Formula	Symmetry	Theory	Result
LaCo6Si4	P-6m2	DFT (r2SCAN)	electron occupation of the 5d subshell per lanthanum atom 2.6; occupied La 5d band center relative to the Fermi level -3.06 eV; electron occupation of the 4f subshell per lanthanum atom 0.2; occupied La 4f band center relative to the Fermi level -1.84 eV; electron occupation of the 3d subshell per cobalt atom 8.0; occupied Co 3d band center relative to the Fermi level -1.86 eV
Sc8GaS4	I4/m	DFT (r2SCAN)	electron occupation of the 3p subshell per sulfur atom 4.7; occupied S 3p band center relative to the Fermi level -5.25 eV
RbLiTb2S4	Cmcm	DFT (r2SCAN)	electron occupation of the 4p subshell per rubidium atom 6.0; occupied Rb 4p band center relative to the valence band maximum -9.56 eV; electron occupation of the 5d subshell per terbium atom 1.8; electron occupation of the 3p subshell per sulfur atom 4.9; occupied S 3p band center relative to the valence band maximum -1.48 eV
C19H14N2	P-1	r2SCAN+rVV10	electron occupation of the 2p subshell per carbon atom 2.8; occupied C 2p band center relative to the valence band maximum -4.65 eV; electron occupation of the 1s subshell per hydrogen atom 0.7; occupied H 1s band center relative to the valence band maximum -5.44 eV; electron occupation of the 2p subshell per nitrogen atom 3.6; occupied N 2p band center relative to the valence band maximum -3.13 eV